First-principles data

| compound | system | theory | remark | result |
|---|---|---|---|---|
| gaseous TiPhCl3 | name: trichloro(phenyl)titanium | binary-encounter-Bethe (BEB) theory on G0W0 levels//ωB97X-D3(BJ) | not checked against measurements | total ionisation cross section σ_ion for 10 eV electrons 0.0950 Å²; total ionisation cross section σ_ion for 12 eV electrons 0.881 Å²; total ionisation cross section σ_ion for 15 eV electrons 4.28 Å²; total ionisation cross section σ_ion for 20 eV electrons 10.6 Å²; total ionisation cross section σ_ion for 30 eV electrons 19.3 Å²; total ionisation cross section σ_ion for 50 eV electrons 26.1 Å² |
| gaseous FeCl2(CO)2 | name: dicarbonyldichloroiron | CCSD(T)//ωB97X-D3(BJ) | not checked against measurements; spin-contaminated | EA (vertical) 1.56 eV; EA (adiabatic) 2.50 eV; vertical photodetachment energy of the anion 3.03 eV |
| hexagonal gallium(III) nitride | iron–beryllium complex (Fe_Ga–Be_i), charge +1, spin 2, about Cs symmetry, nucleus: Ga with 4 N at 1.88 to 2.02 Å and 1 Be at 2.27 Å, 3.6 Å from the atom with the most spin, mean of 2 alike | r2SCAN on HSE06 geometries | - | ⁶⁹Ga nuclear quadrupole coupling eQV_zz/h 35.3 MHz; integrated spin magnetization in the atom's Voronoi volume 0.006 electrons |
| first intermediate in the aqueous cleavage of the Si-F bond of Si(OH)3-F by water | 2 further explicit waters, in pure water, associative path; at this point: adduct | ωB97M-V/SMD//B3LYP-D4 | - | Wiberg bond index of the Si–F bond to the leaving group 0.52; net atomic charge of the silicon centre from intrinsic atomic orbitals 1.94 e; IAO charge q(F) of the leaving atom -0.64 e |